Simulation summary

crystal & system & functional & remark & result \\
\hline
gaseous ZrF4(thf) & name: tetrafluoro(tetrahydrofuran)zirconium & ωB97X-D3(BJ) & - & Zr-F distance (center to ligand) 1.923 Å; Zr-O distance 2.306 Å; smallest F-Zr-F angle 99 degrees; largest F-Zr-F angle 121 degrees; smallest F-Zr-O angle 80 degrees; largest F-Zr-O angle 178 degrees \\
gaseous ZrFCl3 & - & PBE0-D3(BJ) & - & Zr-F distance (centre to ligand) 1.873 Å; Zr-Cl distance (centre to ligand) 2.323 Å; intrinsic atomic orbital charge on the central Zr 1.46 e; Bader charge on the central Zr 2.48 e \\
gaseous ZrF4(NHMe2) & - & PBE0-D3(BJ) & - & Zr-F distance (centre to ligand) 1.916 Å; Zr-N distance (centre to ligand) 2.442 Å; intrinsic atomic orbital charge on the central Zr 1.92 e; Bader charge on the central Zr 2.78 e \\
protonolysis reaction ZrF4(g) + HCl(g) → ZrClF3(g) + HF(g) & - & ωB97X-D3(BJ) & - & Zr-F distance (reacting bond in the first reactant) 1.90 Å; Zr-F Mayer bond order (reacting bond in the first reactant) 0.92; Hirshfeld charge on the Zr in the first reactant 1.06 e; H-Cl distance (reacting bond in the second reactant) 1.28 Å; H-Cl Mayer bond order (reacting bond in the second reactant) 0.99 \\
ZrF4 + Zn(C2H5)2 → Zr(C2H5)F3 + Zn(C2H5)F (gas-phase ligand exchange) & - & ωB97X-D3(BJ) & - & Zr-F distance (reacting bond in the first reactant) 1.90 Å; Zr-F Mayer bond order (reacting bond in the first reactant) 0.92; Hirshfeld charge on the Zr in the first reactant 1.06 e; Zn-C distance (reacting bond in the second reactant) 1.96 Å; Zn-C Mayer bond order (reacting bond in the second reactant) 0.97; Hirshfeld charge on the Zn in the second reactant 0.48 e \\
gaseous ZrF3(NH2) & name: amidotrifluorozirconium & ωB97X-D3(BJ) & - & Zr-F distance (center to ligand) 1.909 Å; Zr-N distance 2.019 Å; smallest F-Zr-F angle 108 degrees; largest F-Zr-F angle 114 degrees; smallest F-Zr-N angle 108 degrees; largest F-Zr-N angle 110 degrees \\
gaseous ZrF3(NH2)⁻ & doublet, anion of: amidotrifluorozirconium & ωB97X-D3(BJ) & - & Zr-F distance (center to ligand) 1.995 Å; Zr-N distance 2.106 Å; smallest F-Zr-F angle 94 degrees; largest F-Zr-F angle 163 degrees; smallest F-Zr-N angle 91 degrees; largest F-Zr-N angle 140 degrees \\
gaseous ZrF2(NMe2) & name: (dimethylamido)difluorozirconium & ωB97X-D3(BJ) & - & Zr-F distance (center to ligand) 1.929 Å; Zr-N distance 2.006 Å; F-Zr-F angle 126 degrees; F-Zr-N angle 117 degrees \\
gaseous ZrFCl⁻ & doublet, anion of: chlorofluorozirconium & ωB97X-D3(BJ) & a ground state's spin is unsure & Zr-F distance 1.970 Å; Zr-Cl distance 2.444 Å; Cl-Zr-F angle 175 degrees \\
gaseous ZrF2(NMe2)⁺ & singlet, cation of: (dimethylamido)difluorozirconium & ωB97X-D3(BJ) & - & Zr-F distance (center to ligand) 1.876 Å; Zr-N distance 1.932 Å; F-Zr-F angle 123 degrees; F-Zr-N angle 111 degrees \\
gaseous ZrF3(NMe2)⁻ & doublet, anion of: (dimethylamido)trifluorozirconium & ωB97X-D3(BJ) & - & Zr-F distance (center to ligand) 1.997 Å; Zr-N distance 2.115 Å; smallest F-Zr-F angle 95 degrees; largest F-Zr-F angle 158 degrees; smallest F-Zr-N angle 92 degrees; largest F-Zr-N angle 142 degrees \\
gaseous ZrF3(NH2)⁺ & doublet, cation of: amidotrifluorozirconium & ωB97X-D3(BJ) & - & Zr-F distance (center to ligand) 1.863 Å; Zr-N distance 2.304 Å; smallest F-Zr-F angle 114 degrees; largest F-Zr-F angle 115 degrees; smallest F-Zr-N angle 103 degrees; largest F-Zr-N angle 105 degrees \\